Simulation summary

Q: What does r2SCAN give for orthorhombic ErCd2In (space group #63)?
A: The volume is 23.1 Å³/atom.

Q: What does r2SCAN+rVV10 give for Ca4Tl3H2 (space group I4/mmm)?
A: The spin polarisation of the current, negative for the minority spin is 0.0 %, the root-mean-square Fermi velocity is 6.38 10⁵ m/s, the lowest plasma frequency of any direction is 1.43 eV, the resistivity times mean free path is 17.3 10⁻¹⁶ Ω m², the resistivity times mean free path, along the best axis is 12.8 10⁻¹⁶ Ω m² and the resistivity times mean free path, along the worst axis is 61.7 10⁻¹⁶ Ω m².

Q: What does r2SCAN give for hexagonal Sc2Os3Si (space group #194) (remark: the magnetic order is undecided)?
A: The magnetic moment is 0.25 μB/atom.

Q: What does PBEsol give for cubic CuSe (space group #216)?
A: The density is 6.02 g/cm³ and the states at Fermi level is 0.78 per eV per atom.
When CuSe (klockmannite, P63/mmc) is measured, the density is 5.99 g/cm³ (natural mineral).

Task: estimate the r2SCAN+rVV10 result for hexagonal NaPF6 (space group #182) (remark: without LO-TO splitting).
Answer: highest zone-center phonon 881 cm-1

Q: What does Boltzmann equation in PET-MAD, on a structure that the potential relaxed and DFT didn't give for double perovskite Ba2ZnWO6 (temperature: 300)?
A: The share of the lattice thermal conductivity that is tunnelling between modes at 300 K by the Boltzmann equation in a learned potential is 8 %, the share of the heat-carrying phonons' scattering that is by four-phonon collisions at 300 K by the Boltzmann equation in a learned potential is 15 % and the free path beyond which half of the heat is carried at 300 K by the Boltzmann equation in a learned potential is 10.0 nm.

Q: What does r2SCAN give for cubic Li3Pd (space group #225)?
A: The theoretical band gap is 0.00 eV.

Q: What does r2SCAN+rVV10 give for trigonal KLi2LaSb2 (space group #164)?
A: The volume is 28.7 Å³/atom.

Task: estimate the r2SCAN result for orthorhombic RbAu (space group #62).
Answer: formation energy -0.33 eV/atom

Task: estimate the r2SCAN+rVV10 result for cubic La3Mg (space group #221).
Answer: formation energy -0.03 eV/atom

Q: What does r2SCAN give for tetragonal Nb3Ru5B2 (space group #127)?
A: The formation energy is -0.52 eV/atom.

Task: estimate the r2SCAN+rVV10 result for rhombohedral Nb3P2Te2 (space group #166).
Answer: density 6.83 g/cm³, energy above competing phases 183 meV/atom, cohesive energy 5.33 eV/atom and states at Fermi level 0.43 per eV per atom

Task: estimate the r2SCAN+rVV10 result for CuAg3Al9 (space group I4mm).
Answer: spin polarisation of the current, negative for the minority spin 0.0 %, root-mean-square Fermi velocity 9.83 10⁵ m/s, lowest plasma frequency of any direction 4.33 eV, resistivity times mean free path 10.6 10⁻¹⁶ Ω m², resistivity times mean free path, along the best axis 8.3 10⁻¹⁶ Ω m² and resistivity times mean free path, along the worst axis 23.8 10⁻¹⁶ Ω m²

Task: estimate the r2SCAN result for monoclinic SrPtRh2O6 (space group #15).
Answer: volume 14.0 Å³/atom

Task: estimate the r2SCAN result for hexagonal Th3Be2Ge3H (space group #189).
Answer: volume 19.8 Å³/atom

Q: What does r2SCAN give for tetragonal MgHg2ZnS4 (space group #82)?
A: The volume is 23.4 Å³/atom.

Q: What does r2SCAN give for orthorhombic CsGaOI2 (space group #57)?
A: The magnetic moment is 0.00 μB/atom.

Task: estimate the PBE result for ScCoAl5 (space group P4/mmm).
Answer: formation energy -0.48 eV/atom

Task: estimate the r2SCAN result for ZrAuGa (space group P-6m2).
Answer: phonon-limited resistivity at 300 K along the best direction in r2SCAN 45.05 μΩ cm, ratio of the highest to the lowest resistivity by direction in r2SCAN 2.11, phonon-limited resistivity at 77 K by Ziman's formula in r2SCAN 10.02 μΩ cm, rise of the phonon-limited resistivity with temperature at 300 K in r2SCAN 0.352 % per K, Drude lifetime of the electrons at 300 K in r2SCAN 17.6 fs and plasma energy in r2SCAN 2.25 eV

Q: What does r2SCAN give for cubic TlPt3O4 (space group #225)?
A: The density is 12.48 g/cm³, the energy above competing phases is -32 meV/atom and the cohesive energy is 4.49 eV/atom.

Q: What does r2SCAN give for YbZnSi (space group P63/mmc)?
A: The density is 7.57 g/cm³, the energy above competing phases is -37 meV/atom, the cohesive energy is 3.31 eV/atom and the states at Fermi level is 0.55 per eV per atom.

Task: estimate the r2SCAN result for Heusler ScPd2In (space group Fm-3m).
Answer: magnetic moment 0.00 μB/atom

Task: estimate the r2SCAN+rVV10 result for hexagonal ZrBe5 (space group #191).
Answer: density 3.64 g/cm³, energy above competing phases -24 meV/atom, cohesive energy 4.50 eV/atom and states at Fermi level 0.27 per eV per atom
In experiments on it, the density is 3.598 g/cm³ (X-ray density).

Task: estimate the r2SCAN result for monoclinic SrS4 (space group #5).
Answer: magnetic moment 0.00 μB/atom